First-principles data

Calculations on Co_i in 3C-silicon carbide (No. 216) (in the lowest form on its migration path) with DFT-PBEsol (remark: not checked against measurements) yield an algebraically smallest eigenvalue of P_ij, the elastic dipole tensor, in the +1 charge state with E_F at the valence-band edge (positive if the crystal expands) of 12.0 eV, an intermediate principal value of the force dipole tensor (elastic dipole, positive for dilation of the crystal) in the +1 charge state, E_F at the valence band top of 12.0 eV and a highest principal component of the elastic dipole tensor, P_max (charge state +1, Fermi level at the valence band maximum, positive for expansion of the host) of 12.9 eV.

With rev-vdW-DF2, we obtain for I-doped Ru(10-11) (one substitutional I in the topmost layer) (I relaxes off the site) (remark: this method missed its lab check on pure metals; metastable, as the impurity lies lower away from the site) a substitution energy of I for Ru (I referenced to gas-phase HI minus ½ H2, Ru to solid Ru) of -1.61 eV and an impurity segregation energy, E(this site) − E(same site type 4.4 Å deep) of -5.11 eV.

Calculations on As on Zn's site in MgZnSe2 (P-4m2) (an ordered alloy) with G₀W₀@r²SCAN + r²SCAN+rVV10 relaxation energies (remark: a charge may not be stable; the host's gap may be too narrow; not converged with the cell's size; not checked against measurements) yield a (2+/1+) level relative to the valence band maximum of 0.53 eV.

Calculations on a-Ta30Si45C25 (melt-quenched) with r²SCAN on PBEsol geometries (remark: some light atoms bonded to each other; not fully relaxed; a learned potential made the glass) yield an approx. PDOS_Ta(E_F)/ΣPDOS(E_F) of 73 %, an approx. PDOS_Si(E_F)/ΣPDOS(E_F) of 17 % and an approx. PDOS_C(E_F)/ΣPDOS(E_F) of 10 %.

Calculations on the reaction Al(CH3CH(CH2)CH3)3* → Al(CH3CH(CH2)CH3)2* + CH3CH(CH2)CH3* on Al-terminated RuAl(100) precovered with 1.9 Me-amd per nm² (1.61 nm² cell, Me-amd: N,N'-dimethylacetamidinate) with harmonic transition-state theory on RPBE//rev-vdW-DF2 (remark: the barrier may be far too high, as the path may not begin at the reactant's lowest pose; the saddle has no imaginary mode on a rigid slab; any barrier to entering the layer is left out; may be too fast, as any rise to the separated fragments isn't counted) yield a decadic logarithm of the reactive sticking coefficient at 300 °C in the absence of blocking by the layer of -27.4.

With DFT-HSE06, we obtain for a near-interface Ge vacancy in GeO2/Ge(001) (5.1 Å into the Ge from interface 1, at a site bonded to 4 Ge) (remark: one site in one model; one charge is only metastable; not converged with the cell's size; this method missed its lab check) a vertical CTL (+1 → 0) referenced to the Ge VBM of -0.21 eV, a lattice relaxation energy following the vertical +1 → 0 transition of 0.18 eV and a ΔQ (+1/0) of 4.6 amu^½ Å.

With r²SCAN on HSE06 geometries, we obtain for Sr_Zr-Ge_Zr in m-zirconium dioxide (charge -1, spin 1/2, about C1 symmetry, nucleus: Ge with 6 O at 1.85 to 2.05 Å, part of the defect, 2.92 Å from the atom with the most spin) (remark: this charge is never the stable one; the isotropic part lacks core polarization) a ⁷³Ge isotropic HF parameter a of 7.32 MHz and an anisotropic ⁷³Ge hyperfine coupling constant b (A∥ = a + 2b) of 0.22 MHz.

With DFT-r2SCAN, we obtain for tantalum trialuminide (No. 139) (D022 structure, under a constant hydrostatic pressure of 4 GPa, in tension along [100], other stresses relaxed, stress and strain counted from the hydrostatic state) (remark: past the first instability in r2SCAN) an effective elastic modulus of the slowest sound wave at tensile strain ε = 13.8% of 19.9 GPa.

With r²SCAN with semicore states, we obtain for an O atom (bonded to 3 Ga at 1.85 to 1.91 Å) in amorphous Ga2O3 (defect-free, quenched sample 8) (remark: such values missed their lab check; a learned potential made the glass) a ¹⁷O NMR quadrupolar coupling parameter C_Q of 4.77 MHz.

With rev-vdW-DF2, we obtain for fluorine interstitial in the subsurface region of PtSi(011) (Si-terminated) (axes b < a < c, 1.3 F atoms/nm², most stable site up to 2.37 Å deep) a height of F relative to the top atomic plane of the clean surface of -2.56 Å, a closest fluorine–silicon contact distance of 1.71 Å and a Bader charge of the fluorine atom of -0.87 e.

With DD-PBE0 on HSE06 geometries, we obtain for Mn on Ga's site next to a vacancy of Ga in wurtzite GaN (P63mc) (charge +2, spin 5/2, about Cs symmetry, nucleus: Mn with 4 N at 1.68 to 1.87 Å, part of the defect and with the most spin) (remark: transition-metal guests' couplings missed their lab check; a state with opposed spins is lower; the ground state is unsure; the orbital term is left out, and may be large) a ⁵⁵Mn isotropic hyperfine coupling constant of -33.3 MHz and an axial hyperfine constant b(⁵⁵Mn) (A∥ = A_iso + 2b) of -14.3 MHz.

Calculations on an In atom (bonded to 4 O; to 5 O without the defect; 2.03 Å from the defect) at an O vacancy with one H 3.7 Å away (charge -1; as H on metal; the missing O was bonded to 1 In, 1 Ga and 2 Zn; the metals nearest to the vacant site are Zn at 1.6 Å, In at 2.0 Å, In at 2.2 Å, Zn at 2.3 Å and Ga at 3.0 Å) in amorphous In-Ga-Zn oxide (In:Ga:Zn = 4:2:3) with DFT-r2SCAN (remark: such values missed their lab check, which had only other elements; a learned potential made the glass; it may ionize in a larger cell; metals trap two of the electrons, and in HSE06 such forms are almost never as stable as charge +1) yield a ¹¹⁵In quadrupole coupling C_Q (eQV_zz/h) of -79 MHz and a η_Q of 0.81.

With HSE06 on r²SCAN geometries, we obtain for a Zn atom (bonded to 4 O; 2.34 Å from the defect) at interstitial H (charge +1; as a hydroxyl; nearest metals Zn at 2.3 Å, Zn at 2.5 Å, In at 2.8 Å, In at 2.8 Å and In at 3.0 Å) in amorphous oxide of In and Zn in the atomic ratio 1:3 (remark: such values missed their lab check; a learned potential made the glass; includes a lasting rearrangement of the glass; the sign means little, as η is near 1) an electric quadrupole interaction constant C_Q(⁶⁷Zn) of 11.7 MHz.

With HSE06 on r²SCAN geometries, we obtain for an O atom (neighbours Ga at 1.88 Å (which has 4 O), In at 2.11 Å (3 O), In at 2.23 Å (6 O), In at 2.47 Å (6 O); 3.99 Å from the defect) at an O vacancy holding one H (charge 0; as H on metal; the missing O was bonded to 2 In and 2 Ga; nearest metals Ga at 1.9 Å, Ga at 2.1 Å, In at 2.2 Å, In at 2.6 Å and Ga at 3.4 Å) in amorphous oxide of In and Ga in the atomic ratio 2:1 (remark: a learned potential made the glass; the structure isn't a minimum in HSE06; it may ionize in a larger cell; this form is never the stable one in HSE06) a l = 0 component of the spin population in the atom's PAW augmentation sphere of 0.006 electrons and an on-site p spin magnetisation within the PAW radius of 0.045 electrons.

With r²SCAN on HSE06 geometries, we obtain for Ge on Al's site next to Zr on Al's site in wurtzite AlN (P63mc) (charge -1, spin 1/2, about Cs symmetry, nucleus: Zr with 4 N at 2.01 to 2.28 Å and 1 Ge at 2.60 Å, part of the defect and with the most spin) (remark: hardly checked against measurements for such a metal; the orbital term is left out, and may be large; the isotropic part lacks core polarization; in a test radical the isotropic part was over 25% off the all-electron value) a Zr-91 spin-dipolar hyperfine constant A_dip (A∥ = A_iso + 2A_dip) of 12.2 MHz.

With r²SCAN ΔSCF on r²SCAN+rVV10 geometries, we obtain for a surface Cu atom (bonded to 9 Cu, and to C and W of the adsorbate; 0.2 Å above the adsorbate-free surface's top heavy atom; one of 2 alike) beside the adsorbed product of the step W(CO)5* → W(CO)4* + CO* (earlier: W(CO)6 dissociates at its bond to CO) on pristine copper (111) substrate (coverage 1.14 per nm²) (remark: its lab check passed, but had no case like this; the product may have lower forms) a Cu 2p3/2 binding energy (referenced to the Fermi level, calibrated to one measured line) of 932.60 eV, a Cu 2p3/2 core-level shift with respect to the substrate line of -0.20 eV, a ΔBE_initial(Cu 2p3/2) vs. substrate peak of -0.24 eV and a Cu 2p3/2 core-level shift from the substrate line (final-state part only) of 0.04 eV.

Calculations on an additional Y atom in carbon-doped oxide (SiCOH) with one methyl per Si atom (mean over cells' lowest sites) with DD-PBE0 on r²SCAN geometries (remark: not checked against measurements; the glass is a bond-switching model) yield a (2+/1+) level relative to the valence band maximum of 3.57 eV and a (1+/0) level relative to the valence band maximum of 6.99 eV.

With DFT-r2SCAN, we obtain for Au_Hf in ordered Hf0.5Zr0.5O2 (No. 4) (an ordered alloy) a Bader charge of the Au atom in charge state +1 of 1.68 e, a Bader charge of the Au atom in charge state 0 of 1.43 e, a Bader charge of the Au atom in charge state -1 of 1.23 e, a Bader charge of the Au atom in charge state -2 of 0.94 e and a Bader charge of the Au atom in charge state -3 of 0.43 e.

Calculations on polar orthorhombic (Pca21) ZrO2 with V on 6.25% of the cation sites and N on 3.12% of the anion sites (stress-free, one quasi-random Zr30V2O62N2 cell) with DFT (LDA) (remark: not checked against measurements) yield an a lattice parameter of 5.218 Å, a b-axis length of 4.997 Å and a cell parameter c of 5.020 Å.

Calculations on a C atom (in a molecule with no bond to the surface; bonded to 2 H, O and C) of intact adsorbed SiMe3(OEt) on hydroxyl-covered (0001) face of alpha-Al2O3 bearing 15.3 bridged OH groups per square nanometre (coverage 0.73 per nm²) with r²SCAN on r²SCAN+rVV10 geometries yield a ground-state Bader charge of C of 0.52 e, a Bader charge on core-ionised C, counting the hole's positive charge of -0.57 e and an adsorbate Bader electron gain in the core-hole state (overstates charge transfer) of 0.07.

Calculations on a C atom (in C4H10Al; bonded to 3 H and C; one of 2 alike) of reacted AlEt3 (split into C4H10Al (on Ge) and C2H5 (on Ge)) on clean Ge(100)-p(2×2) with buckled dimers (coverage 0.78 per nm²) with r²SCAN ΔSCF on r²SCAN+rVV10 geometries (remark: not checked against measurements; other products may be lower) yield a carbon 1s core-electron binding energy shift (ΔCEBE) relative to the C site bonded to 3 H and one C in gaseous Al(C2H5)3 of -1.00 eV, an initial-state term of the C 1s core-level shift versus C with 3 H and C neighbours in AlEt3 vapour of 0.70 eV and a screening-induced part of the C 1s core-level shift relative to the C bonded to 3 H and C in free Al(C2H5)3 molecules of -1.70 eV.

Calculations on atomic I adsorbed on Al/Cu-terminated θ-CuAl2(101) with detailed balance with unit sticking on rev-vdW-DF2 (remark: this method missed its lab check on binding energies) yield a log10(k_d/s⁻¹) for desorption at 200 °C of -16.1, a log10(k_d/s⁻¹) for desorption at 300 °C of -10.9 and a log10(k_d/s⁻¹) for desorption at 400 °C of -7.2.

With DFT-r2SCAN, we obtain for a Ga atom (bonded to 4 O; 3.57 Å from the defect) at an O vacancy holding two H (charge +2; as one H on metal and a hydroxyl; the missing O was bonded to 2 Ga and 2 Zn; nearest metals Ga at 1.7 Å, Ga at 2.3 Å, Zn at 2.4 Å, Zn at 2.5 Å and Ga at 3.5 Å) in amorphous oxide of Ga and Zn in the atomic ratio 2:1 (remark: not checked against measurements; a learned potential made the glass; without the cell's charged background, about 0.2 eV higher per unit of positive charge; with the core hole its sign may differ) an initial-state gallium 1s core-electron binding energy minus its mean value in the film without defects of 0.65 eV and a Ga 1s binding energy shift in the initial-state approximation, relative to the same atom without the defect of 0.08 eV.

Calculations on Rh(CH2CHCH2)(CO)2* → Rh(CH2CHCH)(CO)2* + H* on Rh(211) precovered with 7.5 NH/nm² (1.07 nm² cell) with harmonic transition-state theory on rev-vdW-DF2 (remark: this method missed its lab check on clean surfaces' barriers; the layer rearranges into a higher form than its reference, and a lower one may exist; may be too fast, as any rise to the separated fragments isn't counted) yield a 200 °C forward rate constant, log10(k/s⁻¹) of 2.2, a 300 °C forward rate constant, log10(k/s⁻¹) of 4.0, a 400 °C forward rate constant, log10(k/s⁻¹) of 5.4 and a decadic logarithm of the reactive sticking coefficient at 300 °C in the absence of blocking by the layer of 0.0.

With DFT-HSE06, we obtain for Co on Zn's site in ZnTe (F-43m) (in its lowest form at each charge) (remark: not checked against measurements) a change in defect formation energy at -1.5% volumetric strain under hydrostatic deformation, charge state -1, Fermi level at the VBM of -30 meV, a change in defect formation energy at +1.5% volumetric strain under hydrostatic deformation, charge state -1, Fermi level at the VBM of 27 meV, an E_f(ε) − E_f(0) for charge state q = -1 with E_F at the VBM, biaxial strain ε = -2% in the (001) plane, most favorable orientation of -102 meV, an E_f(ε) − E_f(0) for charge state q = -1 with E_F at the VBM, biaxial strain ε = +2% in the (001) plane, most favorable orientation of -74 meV, a strain-induced shift in formation energy for the lowest-energy defect orientation, uniaxial stress along [110], -1% strain, q = -1, E_F = E_VBM of -62 meV and a strain-induced shift in formation energy for the lowest-energy defect orientation, uniaxial stress along [110], +1% strain, q = -1, E_F = E_VBM of -24 meV.

With B2GP-PLYP-D3(BJ)//ωB97X-D3(BJ), we obtain for the gas-phase dissociative electron attachment e⁻ + BMe2(tBu) → BMe(tBu) + CH3⁻ (remark: not checked against measurements) a 0 K thermochemical limit for the reaction of 4.36 eV.

With r²SCAN-D4/SMD//B3LYP-D4, we obtain for the aqueous cleavage of the Si-N bond of SiF2-NH in the ring SiF2NH(SiH2NH) (a cluster model of silicon nitride) by H3PO4 (3 further explicit waters, etchant at 1 mol/L, associative path) (remark: this method missed its lab check) a ΔG(TS4) vs. separated reactants (Si-O formation, 25 °C) of -29.6 kJ/mol, a ΔG(separated reactants → adduct Int4) at 25 °C of -102.5 kJ/mol, a Gibbs energy change from the separated reactants to the fifth transition state (Si–N bond rupture) at 25 °C of -89.9 kJ/mol and a Gibbs free energy of the product complex relative to the separated reactants at 25 °C of -100.4 kJ/mol.

With LAK on r²SCAN geometries, we obtain for an O atom (bonded to 4 Zn; 3.57 Å from the defect) at an O vacancy (charge 0; the missing O was bonded to 1 Ga and 3 Zn; nearest metals Zn at 1.5 Å, Ga at 1.6 Å, Zn at 2.0 Å, Zn at 2.7 Å and Zn at 3.5 Å) in amorphous 1:3:6 indium-gallium-zinc oxide (remark: such values missed their lab check; a learned potential made the glass) a ¹⁷O NMR quadrupolar coupling parameter C_Q of -1.83 MHz.

With B3LYP-D4/C-PCM with no outer waters, we obtain for [Ir(SO4)(H2O)5]⁺(aq) (octahedral, singlet, ligand bound by 1 sulfuryl O; ligand, in any protonation state: sulfate) a bond distance d(O–H) for the H with the most positive atomic charge of 0.975 Å, a zero-point vibrational energy of 390.1 kJ/mol and a coordination number of iridium of 6.

Calculations on an O atom (neighbours Zn at 2.08 Å (which has 4 O), In at 2.08 Å (5 O), In at 2.12 Å (4 O), Ga at 2.12 Å (5 O)) in low-density amorphous InGaZnO4 (4.75 g/cm³) (defect-free, quenched sample 6, 1 eV broadening, energy scale calibrated to ZnO's measured peak) with LAK with a full core hole on r²SCAN geometries (remark: not checked against measurements; a learned potential made the glass) yield an O K-edge σ_abs at peak 1 of 4 of 0.84 Mb, an O K-edge absorption cross section at the 2nd of 4 peaks of 0.75 Mb, a σ_peak (O K-edge XAS, peak 3 of 4) of 0.46 Mb and a σ_peak (O K-edge, peak 4 of 4) of 0.35 Mb.

With DFT-HSE06, we obtain for Cr_B in cubic boron phosphide (charge -1) (remark: from a small supercell, whose images affect the defect strongly) a Cr–P interatomic distance (4 closest P neighbours) of 2.13 Å and a stretching force constant between chromium and each of its 4 nearest phosphorus atoms of 15.8 eV/Å².

With DFT-r2SCAN, we obtain for V_In-S_P in ZB indium(III) phosphide (in its lowest form at each charge) an algebraically smallest eigenvalue of P_ij, the elastic dipole tensor, in the -1 charge state with E_F at the valence-band edge (positive if the crystal expands) of -9.9 eV, an intermediate principal value of the force dipole tensor (elastic dipole, positive for dilation of the crystal) in the -1 charge state, E_F at the valence band top of -5.8 eV and a highest principal component of the elastic dipole tensor, P_max (charge state -1, Fermi level at the valence band maximum, positive for expansion of the host) of -4.1 eV.